Computed values

At the DFT-r2SCAN level, Ag2CaGe [Cm] shows a wavelength (dip in reflectance) of 510 nm and a reflectance (dip in reflectance) of 48 %.
At the r2SCAN+rVV10 level, PaOSI [R3m] shows an energy of formation of -2.33 eV/atom.
At the r2SCAN shifted to the HSE06 gap level, Ag2Al2SnS6 [C2/m] shows a refractive index at long wavelengths of 2.42, an electronic permittivity of 5.86, a refractive index at 589 nm of 2.56, a birefringence at long wavelengths of 0.084, a birefringence at 589 nm of 0.080 and an onset of direct absorption at 1 per μm of 3.04 eV.
According to r2SCAN+U, LiMnSO5H [P21/c] has a bulk over shear modulus of 1.78, a longitudinal sound speed of 5.38 km/s, a transverse sound speed of 3.05 km/s, a mean sound speed of 3.40 km/s, a Debye temperature of 460 K and a minimum lattice thermal conductivity of 1.3 W/(m K).